First-principles data

| Formula | System | Functional | Remark | Result |
|---|---|---|---|---|
| an intermediate of the gas-phase oxidative addition RhCl(CO) + SiHCl3 → RhH(SiCl3)Cl(CO) | triplet, with both the old and the new bonds | PBE0-D3(BJ)//ωB97X-D3(BJ) | not checked against measurements | enthalpy at 298 K relative to the separated reactants -40.7 kJ/mol |
| amorphous In-Zn oxide (In:Zn = 1:2) | Zn atom (bonded to 4 O; 3.99 Å from the defect) at an O vacancy holding one H (charge +1; as H on metal; the missing O was bonded to 2 In and 1 Zn; nearest metals Zn at 1.8 Å, In at 2.0 Å, In at 2.3 Å, In at 3.2 Å and Zn at 3.5 Å) | LAK on r2SCAN geometries | such values missed their lab check; a learned potential made the glass | quadrupole coupling C_Q of ⁶⁷Zn -23.2 MHz |
| amorphous In-Ga-Zn oxide (In:Ga:Zn = 1:1:2) | O atom (bonded to 2 In and 2 Zn; 2.60 Å from the defect) at interstitial H (charge -1; as a hydroxyl; nearest metals Zn at 2.4 Å, Zn at 2.4 Å, Zn at 2.5 Å, Zn at 2.8 Å and In at 2.9 Å) | HSE06 on r2SCAN geometries | such values missed their lab check; a learned potential made the glass; it may ionize in a larger cell; metals trap two of the electrons, and in HSE06 such forms are almost never as stable as charge +1; includes a lasting rearrangement of the glass | quadrupole coupling C_Q of ¹⁷O 2.63 MHz |
| CH4 adsorbate on Ge(110) with a complete Ge–H termination layer | not dissociated, surface concentration 0.74E14 cm-2 | r2SCAN+rVV10 | - | deformation energy of the surface 0.00 eV; deformation energy of the adsorbate 0.00 eV; interaction energy of the deformed adsorbate and surface -0.10 eV; nonlocal dispersion term of the adsorption energy -0.07 eV; zero-point energy change on adsorption 0.02 eV; highest harmonic wavenumber of the adsorbate 3145 cm-1 |